## B substituting for Si at the Σ5 (310)[001] symmetric tilt grain boundary in fluorite NiSi2, substituting on the most compressed Si site, one solute atom per 0.92 nm²
r2SCAN meta-GGA results
remark: not checked against measurements
segregation energy from substitutional solution in the NiSi₂ bulk (negative when the solute is bound): 0.00 eV

## Cl substituting for Ni at the coincidence interface of Si-terminated NiSi2(111) with Ti-terminated TiN(111), one solute atom per 0.88 nm², matched at 7:12 surface cells, rotated by 10.9°, TiN strained by -2.8% and -2.8%
RPBE results
remark: not checked against measurements; an idealized interface, with no sites tried inside the TiN; the solute relaxes over 1 Å off that site
solute segregation energy to the energetically preferred site from a substitutional site in bulk NiSi₂ (negative if bound): -2.78 eV